{"compound": "(1 0 0) As4 Sr5 surface", "space_group": "#64", "system": "top layer As, then 2 Sr, from the bulk band edges", "method": "r2SCAN+rVV10", "electron affinity χ [eV]": 3.97}
{"compound": "(1 1 1) Cu1 O3 Y1 surface", "space_group": "#57", "system": "top layer O, then CuO2, from the bulk band edges", "method": "r2SCAN", "electron affinity χ [eV]": 5.14}
{"compound": "Cs3SbO3", "space_group": "P213", "system": "(100) surface, ending in 2 Cs over O, from the bulk band edges", "method": "HSE06", "electron affinity χ [eV]": -0.52}
{"compound": "(1 1 -1) rubidium fluorosulfite surface", "space_group": "#11", "system": "top layer O, then SF, from the bulk band edges", "method": "HSE06", "electron affinity χ [eV]": 1.45}
{"compound": "(1 1 0) Be1 Mg1 S2 surface", "space_group": "#122", "system": "top layer S, then MgBe, from the bulk band edges", "method": "HSE06", "electron affinity χ [eV]": 2.75}
{"compound": "(0 0 1) ordered CdGe0.5Si0.5P2 surface", "space_group": "#82", "system": "top layer a half-occupied layer of P, then CdGe, from the bulk band edges", "method": "HSE06", "electron affinity χ [eV]": 3.78}
{"compound": "(1 0 0) B2 O6 Sr1 V1 surface", "space_group": "#2", "system": "top layer a half-occupied layer of O, then B, O, a half-occupied layer of O and SrV, from the bulk band edges", "method": "HSE06", "electron affinity χ [eV]": 4.29}
{"compound": "(2 0 1) orthorhombic bismuth selenide surface", "space_group": "#62", "system": "top layer Se, then Bi, from the bulk band edges", "method": "HSE06", "electron affinity χ [eV]": 4.09}
{"compound": "(11-20) H1 K1 N1 O2 P1 surface", "space_group": "#148", "system": "top layer K, then O, from the bulk band edges", "method": "HSE06", "electron affinity χ [eV]": -0.31}
{"compound": "BaAg2SnSe2S2", "space_group": "C2", "system": "(10-1) surface, ending in SeS over Ag, from the bulk band edges", "method": "r2SCAN+rVV10", "electron affinity χ [eV]": 4.21}
{"compound": "(1 0 -1) Ca1 Sn1 Sr2 Te4 surface", "space_group": "#10", "system": "top layer SrCaTe2, then SrSnTe2, from the bulk band edges", "method": "r2SCAN+rVV10", "electron affinity χ [eV]": 2.33}
{"compound": "(0 2 1) As2 Ba1 O6 surface", "space_group": "#15", "system": "top layer 3 O, then O, from the bulk band edges", "method": "HSE06", "electron affinity χ [eV]": 3.38}
{"compound": "(1 1 2) barium squarate surface", "space_group": "#140", "system": "top layer O, then CO2, from the bulk band edges", "method": "HSE06", "electron affinity χ [eV]": 2.38}
{"compound": "(1 1 1) In3 Ru1 surface", "space_group": "#136", "system": "top layer In, then 2 In, from the bulk band edges", "method": "HSE06", "electron affinity χ [eV]": 3.83}
{"compound": "(1 0 1) melilite-type Dy2Be2GeO7 surface", "system": "top layer BeO (out of BeO2), then O (out of BeO2) and DyO, from the bulk band edges", "method": "HSE06", "remark": "4f levels left out", "electron affinity χ [eV]": 1.90}
{"compound": "(0 0 1) Ba2 Bi2 O1 Sr2 surface", "space_group": "#139", "system": "top layer Ba, then Bi, from the bulk band edges", "method": "HSE06", "electron affinity χ [eV]": 2.30}
{"compound": "LiMg4Os2H13", "space_group": "P63/mmc", "system": "(10-10) surface, ending in half a plane of Mg4H6 over 4 H, from the bulk band edges", "method": "HSE06", "electron affinity χ [eV]": 1.08}
{"compound": "(1 0 -1) double perovskite strontium yttrium tantalate surface", "system": "top layer O, then O and O, from the bulk band edges", "method": "HSE06", "electron affinity χ [eV]": 1.40}
{"compound": "(0001) F6 Ir1 Ru1 surface", "space_group": "#148", "system": "top layer a half-occupied layer of Ir, then 3 F, from the bulk band edges", "method": "r2SCAN", "electron affinity χ [eV]": 6.49}
{"compound": "(1 0 0) Bi10 Mo3 O24 surface", "space_group": "#5", "system": "top layer O, then Bi and O, from the bulk band edges", "method": "HSE06", "electron affinity χ [eV]": 3.17}
{"compound": "(0 0 1) Ba1 Pt2 S3 surface", "space_group": "#92", "system": "top layer BaS2 (out of BaS3), then 2 Pt, from the bulk band edges", "method": "r2SCAN", "electron affinity χ [eV]": 2.54}
{"compound": "Sr4As2O", "space_group": "I4/mmm", "system": "(101) surface, ending in SrO over Sr, from the bulk band edges", "method": "HSE06", "electron affinity χ [eV]": 0.68}
{"compound": "BaZrGeO5", "space_group": "C2/c", "system": "(100) surface, ending in O over O and BaZrGeO, from the bulk band edges", "method": "r2SCAN", "electron affinity χ [eV]": 2.23}
{"compound": "C2H8Cl2CuN4", "space_group": "C2/c", "system": "(100) surface, ending in CuNCl over N, from the bulk band edges", "method": "r2SCAN+rVV10", "electron affinity χ [eV]": 5.32}
{"compound": "(0 1 0) Al5 Na1 O12 Ti2 surface", "space_group": "#55", "system": "top layer a half-occupied layer of NaAl, then O, from the bulk band edges", "method": "r2SCAN", "electron affinity χ [eV]": 2.86}
{"compound": "M-YTaO4", "space_group": "C2/c", "system": "(010) surface, ending in 2 O over Y, from the bulk band edges", "method": "HSE06", "electron affinity χ [eV]": 2.85}
{"compound": "(10-14) ordered BaTe0.5Se0.5 surface", "space_group": "#166", "system": "top layer Ba2TeSe, then Ba2TeSe, from the bulk band edges", "method": "HSE06", "electron affinity χ [eV]": 2.32}
{"compound": "Ba3AlAs3", "space_group": "Cmce", "system": "(001) surface, ending in Ba over 2 Ba, from the bulk band edges", "method": "r2SCAN+rVV10", "electron affinity χ [eV]": 2.10}
{"compound": "Ho3CuSiS7", "space_group": "P63", "system": "(11-20) surface, ending in Ho (out of HoS) over Ho, S (out of HoS) and S, from the bulk band edges", "method": "r2SCAN", "remark": "4f levels left out", "electron affinity χ [eV]": 2.21}
{"compound": "(1 0 0) H5 Mn1 Rb3 surface", "space_group": "#140", "system": "top layer Rb, then 2 H, from the bulk band edges", "method": "HSE06", "electron affinity χ [eV]": 0.13}
{"compound": "(3 2 1) B2 cesium chloride surface", "system": "top layer a half-occupied layer of CsCl, then CsCl, from the bulk band edges", "method": "r2SCAN+rVV10", "electron affinity χ [eV]": 0.18}
{"compound": "(10-10) Cl3 N1 Pr4 S3 surface", "space_group": "#186", "system": "top layer S, then 2 Cl, from the bulk band edges", "method": "r2SCAN", "remark": "4f levels left out", "electron affinity χ [eV]": 2.71}